- W2Te3S, sheet: DFT (PBEsol) average nearest-neighbour interatomic distance 2.555 Å, thickness between the outermost atoms 3.761 Å, lattice constant a 3.406 Å, length of lattice vector b 5.878 Å, mean bond length between the W site and its 6 nearest neighbours 2.637 Å
- HfVRe [Imma]: DFT (r2SCAN) (remark: doubtful: it includes the strain energy of another functional's geometry) formation enthalpy -0.47 eV/atom